RPBE on r2SCAN geometries run on AlMo3 (Pm-3n), Ge solute, rich limits set by the pure elements or spontaneous vacancies, ignoring other compounds (remark: the same calculation in r2SCAN missed its lab check; this route is in doubt) finished: activation energy for Mo-vacancy-mediated diffusion at equilibrium under Mo-rich conditions, referenced to the most stable site = 6.83 eV, equilibrium E_a for Mo-vacancy-assisted diffusion from the ground-state site, Al-rich = 5.29 eV
PBEsol run on interfacial Ti in the Rh(111)/Si3N4(0001) coincidence interface (beta polymorph of Si3N4), one solute atom per 1.56 nm², matched at 25:3 surface cells, rotated by 30°, Si3N4 strained by 2% and 2% (remark: the same calculation in r2SCAN missed its lab check; an idealized interface, with no sites tried inside the Si3N4; the fracture surfaces are metastable; includes a transfer of charge that parted faces wouldn't have) finished: change in ideal work of separation per segregant atom, Rice-Wang thermodynamic model, segregant on the Si3N4 fracture surface (negative if embrittling) = 1.93 eV
r2SCAN run on amorphous indium gallium zinc oxide with an atomic ratio of In:Ga:Zn = 2:3:1, Ga atom (bonded to 4 O; 3.38 Å from the defect) at interstitial H (charge +1; as a hydroxyl; nearest metals Ga at 2.5 Å, In at 2.6 Å, Ga at 2.7 Å, In at 2.9 Å and Ga at 2.9 Å) (remark: not checked against measurements; a learned potential made the glass; without the cell's charged background, about 0.2 eV higher per unit of positive charge; with the core hole its sign may differ) finished: initial-state Ga 1s core-level binding energy shift relative to the Ga average in the defect-free film = 0.01 eV, initial-state Ga 1s core-level shift (CLS) from the same atom's binding energy in the pristine structure = -0.02 eV
r2SCAN+rVV10 run on MoO2Cl2 on InP(100)(2×2) terminated by P dimers carrying one H per dimer, coverage 0.72 per nm², intact finished: adsorbate charge state from Bader charge analysis (net charge, electron gain negative) = -0.41 e, vacuum-level change caused by the adsorbate = 0.83 eV
HSE06 on r2SCAN geometries run on MgZnO2, Pmc2₁ phase, with 12.5% of Zn replaced by Al (2.6 × 10^21 cm^-3), ordered alloy, periodic array of neutral dopants, at the undoped r2SCAN lattice, no spin-orbit coupling (remark: not checked against measurements) finished: free-electron-to-donor ratio n/N_D = 1, computed bandgap of the undoped material = 3.845 eV
PBEsol ΔSCF on r2SCAN+rVV10 geometries run on (0001) surface of ruthenium with every fcc hollow occupied by one hydrogen atom, C atom (in a molecule with no bond to the surface; bonded to 3 H and C; one of 3 alike) of intact adsorbed GaEt3, coverage 0.99 per nm² (remark: its lab check passed, but had no case like this) finished: C 1s core-level binding energy relative to E_F (calibrated against one experimental peak) = 283.87 eV
BEEF-vdW on rev-vdW-DF2 geometries run on adsorbate-free θ-phase TaN(0001) with Ta as the top layer, ordered monolayer of the carboxylic acid C9H18O2 (R-COOH → RCOO* + ½ H2, R = octyl), 3.84 molecules per nm², 2 per cell (remark: not checked against measurements; the uncoated surface has a lower, rebuilt form; a carboxylate has bent over, and binds through its carbon too) finished: per-molecule reaction energy ΔE_r (from the uncoated surface and gaseous reactant, ΔE_r < 0 favorable) = -3.14 eV
rev-vdW-DF2 run on dissociation of SiI2* into SiI* and I* on the Si-terminated TaSi2(10-12) surface precovered with 15.7 Si atoms/nm², 1.53 nm² cell (remark: this method missed its lab check on clean surfaces' barriers; the surface itself rearranges; the layer rearranges into a lower form than its reference; the barrier may be too high, as the path starts above the reactants' lowest state; counts from the reactant's rearranged layer; the top may be too high, as its layer is in a higher form than the reactant's; the layer is metastable) finished: E_a from the adsorbed reactant = 0.39 eV, transition-state energy relative to the separately adsorbed products = 0.67 eV